Calculations on Cs2O2 (Immm) with a calculation of effective masses (r2SCAN on HSE06's structure, without spin-orbit coupling) yield an average hole effective mass (r2SCAN) of 1.95 m_0, an electron density-of-states effective mass of 1.02 m_0, a lightest principal electron mass of 0.55 m_0, a maximum directional electron effective mass of 0.90 m_0, an energy separation to the next conduction band at the CBM of 1.06 eV and a hole density-of-states effective mass of 1.92 m_0. With a calculation of effective masses (r2SCAN on HSE06's structure, without spin-orbit coupling), we obtain for Ba2BiTaO6 (C2/m) an average hole effective mass (r2SCAN) of 0.45 m_0, an electron density-of-states effective mass of 0.59 m_0, a lightest principal electron mass of 0.42 m_0, a maximum directional electron effective mass of 1.06 m_0, an energy separation to the next conduction band at the CBM of 0.35 eV and a hole density-of-states effective mass of 0.83 m_0. With a calculation of effective masses (r2SCAN on HSE06's structure, without spin-orbit coupling), we obtain for chalcopyrite CaGeN2 an average hole effective mass (r2SCAN) of 1.04 m_0, an electron density-of-states effective mass of 0.32 m_0, a lightest principal electron mass of 0.29 m_0, a maximum directional electron effective mass of 0.35 m_0, an energy separation to the next conduction band at the CBM of 1.29 eV and a hole density-of-states effective mass of 1.27 m_0. Calculations on PbAs2O6 (P-31m) with a calculation of effective masses (r2SCAN on HSE06's structure, without spin-orbit coupling) yield an average hole effective mass (r2SCAN) of 0.65 m_0, an electron density-of-states effective mass of 0.38 m_0, a lightest principal electron mass of 0.37 m_0, a maximum directional electron effective mass of 0.43 m_0, an energy separation to the next conduction band at the CBM of 2.35 eV and a hole density-of-states effective mass of 1.11 m_0. Calculations on KHf2N3 (I4/mmm) with a calculation of effective masses (r2SCAN on HSE06's structure, without spin-orbit coupling) yield an average hole effective mass (r2SCAN) of 0.60 m_0, an electron density-of-states effective mass of 0.71 m_0, a lightest principal electron mass of 0.23 m_0, a maximum directional electron effective mass of 9.47 m_0, an energy separation to the next conduction band at the CBM of 1.70 eV and a hole density-of-states effective mass of 1.24 m_0. Calculations on ordered Ga0.5Al0.5N (P-4m2) with a calculation of effective masses (r2SCAN on HSE06's structure, without spin-orbit coupling) yield an average hole effective mass (r2SCAN) of 1.18 m_0, an electron density-of-states effective mass of 0.25 m_0, a lightest principal electron mass of 0.25 m_0, a maximum directional electron effective mass of 0.27 m_0, an energy separation to the next conduction band at the CBM of 0.59 eV and a hole density-of-states effective mass of 3.06 m_0. Calculations on YZr2TaO8 (P2/c) with a calculation of effective masses (r2SCAN on HSE06's structure, without spin-orbit coupling) yield an average hole effective mass (r2SCAN) of 1.51 m_0, an electron density-of-states effective mass of 2.17 m_0, a lightest principal electron mass of 1.15 m_0, a maximum directional electron effective mass of 3.30 m_0, an energy separation to the next conduction band at the CBM of 0.43 eV and a hole density-of-states effective mass of 2.44 m_0. Calculations on CaTiN2 (Pmmn) with a calculation of effective masses (r2SCAN on HSE06's structure, without spin-orbit coupling) yield an average hole effective mass (r2SCAN) of 0.63 m_0, an electron density-of-states effective mass of 1.14 m_0, a lightest principal electron mass of 0.21 m_0, an energy separation to the next conduction band at the CBM of 1.71 eV, a hole density-of-states effective mass of 0.85 m_0 and a smallest principal effective mass of holes of 0.45 m_0.